| compound | space group | system | observed | theory | remark | result |
|---|---|---|---|---|---|---|
| AlIn5As6 | P31m | neutral In-site vacancy (VIn) (site 1 of 2), 36-site supercell | - | HSE06 hybrid DFT | - | theoretical energy of the lowest unoccupied state relative to the highest occupied state 0.000 eV |
| Hg3STe2 | Cmc21 | (100) surface, 6.7-Å-thick slab | - | HSE03 | doubtful: it includes the strain energy of another functional's geometry | specific surface energy 0.11 J/m^2 |
| Zn6Hg2S5Se3 | P3m1 | - | - | r2SCAN meta-GGA | - | unit cell dimension a 3.942 Å; cell length c 26.40 Å |
| B3 zinc monoxide | - | Pb atom occupying a Zn lattice site (PbZn), 3.7% Pb substitution | undoped ZnO (zinc blende, F-43m): band gap 3.27 eV | DFT-LDA | - | theoretical widest band gap in the vicinity of the Fermi level 0.587 eV; theoretical energy of the lowest unoccupied state relative to the highest occupied state 0.587 eV |
| PdTa2S6 | C2/m | - | - | r2SCAN+SOC | - | DOS near EF (about ±0.4 eV) 0.102 states/eV per atom |
| AlGa6As7 | C2 | neutral Al-on-Ga antisite (AlGa) (site 2 of 3), 56-site supercell | - | DSH | - | theoretical widest band gap in the vicinity of the Fermi level 1.883 eV; theoretical energy of the lowest unoccupied state relative to the highest occupied state 1.883 eV |
| TiZr3As4 | P3m1 | - | - | MACE-MPA-0 (machine-learned potential) | - | lowest optical phonon frequency at Γ (imaginary shown as negative) 90.82 cm⁻¹ |
| HfBaN2 | P4/nmm | Ta atom occupying a Hf lattice site (TaHf), on 1 of 8 sublattice sites | - | HSE06 hybrid DFT | doubtful: it includes the strain energy of another functional's geometry | substitution energy 1.69 eV |
| NiWP2 | P63/mmc | (10-10) surface, 5.7 Å film | - | HSE06 hybrid DFT | - | theoretical bandgap 0.00 eV |
| Ni4PtMn | P2/m | - | - | HSE06 hybrid DFT | - | theoretical bandgap 0.00 eV |
| Nb2PtGa3 | P63/mmc | (10-10) surface, 4.5 Å film | - | DFT (PBEsol) | - | DOS near EF (about ±0.2 eV) 0.852 states/eV per atom |
| AlLaGe2 | Cmcm | (001) surface, 11.8-Å-thick slab | - | BEEF-vdW | doubtful: it includes the strain energy of another functional's geometry | specific surface energy 0.57 J/m^2 |
| CdMgSeTe | R3m | - | - | HSE06 hybrid DFT | - | formation energy per atom -0.95 eV atom⁻¹ |
| V4MgO10 | Amm2 | Cr atom occupying a vanadium lattice site (Cr_V) (8-fold site), 12.5% Cr substitution | - | r2SCAN meta-GGA | - | spin polarization around the Fermi energy 91.03 %; cell spin magnetic moment 5 μB; largest single-site spin moment (m_max) 0.960 μB |
| GaIn2P2As | Cm | neutral As-on-In antisite (AsIn) (next to 1 As and 3 P), 36-site supercell | - | DFT (PBEsol) | - | theoretical energy of the lowest unoccupied state relative to the highest occupied state 0.126 eV |
| NbHf2Te6 | C2/m | isolated sheet, 1 ML | - | r2SCAN+D3(BJ) | - | vacuum work function 4.75 eV |
| InNiY2 | P4/mmm | (110) surface, 12.0-Å-thick slab | - | HSE06 hybrid DFT | - | theoretical bandgap 0.00 eV |
| Sn2TiZr2Se10 | C2/m | isolated sheet, 2 monolayers | - | DFT-LDA | - | electron affinity χ 5.71 eV |
| Sc4AgAl3 | Pmmm | neutral Ag-on-Al antisite (site 1 of 2), 32-atom cell, from the pure elements | - | MACE-MPA-0 (machine-learned potential) | - | defect formation enthalpy ΔHf 0.34 eV |
| In6PSb5 | C2/m | - | - | r2SCAN meta-GGA | - | DOS near EF (about ±0.4 eV) 0.520 states/eV per atom |
| VSrO3 | R-3m | - | - | r2SCAN+D3(BJ) | - | theoretical bandgap 0.00 eV |
| Li2ThTl2S4 | C2/m | neutral S-on-Tl antisite, 36-atom cell, from the pure elements | - | HSE06 hybrid DFT | doubtful: it includes the strain energy of another functional's geometry | defect formation enthalpy ΔHf 2.26 eV |
| SrPt2Ge | P63/mmc | - | - | DFT (PBEsol) | without LO-TO splitting | highest optical phonon frequency at Γ 208 cm⁻¹ |
| GaIn3P3Sb | Amm2 | (010) surface, 16.7-Å-thick slab | - | r2SCAN meta-GGA | - | electron affinity χ 4.22 eV |
| HfSc2B6 | P6/mmm | neutral Sc-site vacancy (VSc), relative to the pure elements, supercell of 27 atoms | - | HSE06 hybrid DFT | doubtful: it includes the strain energy of another functional's geometry | defect formation enthalpy ΔHf 5.59 eV |
| HfCuNS | R-3m | - | - | HSE06 hybrid DFT | - | theoretical bandgap 1.86 eV |
| Sc2N | - | (001) slab, thickness: approx. 7 Å | - | DFT (PBEsol) | - | unit cell dimension a 4.445 Å; mean nearest-neighbor separation 2.188 Å; thickness d from the bottommost to the topmost atom 4.904 Å |
| vanadium(IV) oxide | P-1 | (100) surface, 4.6-Å-thick slab | - | r2SCAN meta-GGA | - | ionization potential 5.29 eV |
| Ga2AuBa | Cmcm | (001) surface, 7.2-Å-thick slab | - | r2SCAN meta-GGA | - | DOS near EF (about ±0.2 eV) 0.498 states/eV per atom |
| MnAl3Zn2S8 | R-3m | - | - | HSE06 hybrid DFT | - | theoretical bandgap 0.00 eV |
| dichromium carbide | R-3m | (11-20) surface, 5.5-Å-thick slab | - | DFT (PBEsol) | - | DOS near EF (about ±0.2 eV) 1.182 states/eV per atom |
| WPd6In | P4/mmm | neutral Pd vacancy (next to 2 In, 8 Pd and 2 W), 32-atom cell, from the pure elements | - | PET-OMAD-S (machine-learned potential) | - | defect formation enthalpy ΔHf 2.02 eV |